Computed values

Q: What does r2SCAN+rVV10 give for the reaction AsH3(g) → AsH2* + H* (dissociative adsorption; AsH2 goes to the Ga atom and H to the P atom) at two bonded surface atoms (bare Ga and bare P) on clean In0.5Ga0.5P(110) (1.36 nm² cell) (remark: not checked against measurements; one random arrangement of the alloy)?
A: The adsorption energy before reaction (negative if bound) is -0.65 eV and the reaction energy (from the separated reactants to the product) is -0.98 eV.

Q: What does DD-PBE0 on HSE06 geometries give for a nitrogen-on-silicon antisite in β-Si3N4 (space group P63/m) (charge -2, spin 1/2, about C1 symmetry, nucleus: Si with 4 N at 1.72 to 1.78 Å, 2.6 Å from the atom with the most spin) (remark: the isotropic part lacks core polarization)?
A: The isotropic ²⁹Si hyperfine coupling a is 4.24 MHz and the axial ²⁹Si hyperfine coupling b (A∥ = a + 2b) is -0.77 MHz.

Task: estimate the CCSD(T)//ωB97X-D3(BJ) result for the BH2⁺ + NH3 + 2e⁻ channel in electron ionization of gas-phase BH2(NH3) (remark: not checked against measurements).
Answer: thermochemical threshold energy at 0 K 9.49 eV

Q: What does r2SCAN give for an O atom (bonded to 4 Zn; 3.02 Å from the defect) at an O vacancy (charge 0; the missing O was bonded to 3 In and 1 Zn; nearest metals In at 1.5 Å, In at 2.0 Å, In at 2.4 Å, Zn at 2.5 Å and Zn at 3.1 Å) in amorphous InGaZnO4 (remark: not checked against measurements; a learned potential made the glass; with the core hole its sign may differ)?
A: The initial-state O 1s binding-energy shift (relative to its element's mean in the defect-free film) is 0.27 eV and the initial-state O 1s binding-energy shift (relative to the same atom without the defect) is 0.27 eV.

Q: What does transition-state theory on r2SCAN+rVV10 (no better than guessing on published processes) give for the initial uptake of PH3 with no inhibitor on bare Si(100), with buckled dimers (p(2×2)) versus methylated amorphous SiO2 (a model of SiOCH), with 2.8 Si-CH3 and 1.4 OH per nm² (precursor at 10 Pa) (remark: this method missed its lab check on sticking probabilities; first steps on ideal surfaces, not a film's selectivity; one patch of a glass that a learned potential made; the slab may have a lower form; this approach missed its lab check on selectivity; uptake on bare Si may be too low)?
A: The log10 of the uptake rate on bare Si over that on SiOCH (400 °C) is 22.5.

Q: What does optB88-vdW//rev-vdW-DF2 give for H adatom on Al/Ir-terminated IrAl(110) (remark: the same calculation in rev-vdW-DF2 missed its lab check)?
A: The formation energy (against H2(g)) is -0.57 eV.

Task: estimate the PBE0-D3(BJ)//ωB97X-D3(BJ) result for the LaCl2(OH2)⁺ + Cl + 2e⁻ channel in electron ionization of gaseous LaCl3(OH2) (remark: not checked against measurements).
Answer: thermochemical threshold energy at 0 K 10.74 eV

Q: What does r2SCAN give for a Zn atom (bonded to 4 O; 3.57 Å from the defect) at an O vacancy holding one H (charge -1; as H on metal; the missing O was bonded to 1 In and 3 Zn; nearest metals Zn at 2.0 Å, Zn at 2.1 Å, Zn at 2.4 Å, In at 2.5 Å and Zn at 3.1 Å) in amorphous In-Zn mixed oxide with a molar In-to-Zn ratio of 1:3 (remark: such values missed their lab check; a learned potential made the glass; it may ionize in a larger cell; metals trap two of the electrons, and in HSE06 such forms are almost never as stable as charge +1; includes a lasting rearrangement of the glass)?
A: The quadrupole coupling C_Q of ⁶⁷Zn is 42.0 MHz and the field-gradient asymmetry η is 0.28.

Task: estimate the r2SCAN ΔSCF result for a substitutional tin impurity at the magnesium site in rock-salt MgO (charge 0, atom: O with 5 Mg at 1.97 to 2.15 Å and 1 Sn at 2.31 Å, 2.3 Å from the defect) (remark: such values missed their lab check).
Answer: core-level O 1s binding-energy shift (relative to the perfect crystal) -0.59 eV, initial-state part of the O 1s shift (relative to the perfect crystal) -0.01 eV and final-state (screening) part of the O 1s shift (relative to the perfect crystal) -0.58 eV

Q: What does unimolecular rate theory on PBE0-D3(BJ) give for gaseous AlH2(acac) (10 Pa in 100 Pa of N2, acac: acetylacetonate) (remark: the same calculation in ωB97M-V missed its lab check on main-group rates)?
A: The log10 of the total one-step unimolecular decomposition rate in s⁻¹ (100 °C) is -13.8, the log10 of the total one-step unimolecular decomposition rate in s⁻¹ (200 °C) is -8.2, the log10 of the total one-step unimolecular decomposition rate in s⁻¹ (300 °C) is -4.5, the log10 of the total one-step unimolecular decomposition rate in s⁻¹ (400 °C) is -1.9 and the temperature at which the total one-step unimolecular decomposition rate reaches 0.01 s⁻¹ is 395 °C.

Task: estimate the r2SCAN+rVV10 result for one adsorbed copper atom on a dimerized Si(100)-(2×1) surface whose dimer atoms each carry a single chlorine atom (remark: this method missed its lab check on metal adatoms; the adatom is metastable, as it's lower once it enters or rearranges the surface; may depend on the cell and k-mesh).
Answer: adsorption energy from the free atom (negative if bound) -2.216 eV

Task: estimate the HISS result for Al replacing Ga, plus added H, near the interface of an amorphous SiO2 layer on amorphous InGaZnO4 (0.3 Å into the amorphous InGaZnO4 from interface 1) (remark: one site in one model; not checked against measurements).
Answer: passivation reaction energy (negative if exothermic) exchanging atoms with H2 molecules (Fermi level at mid-gap of amorphous InGaZnO4) -2.26 eV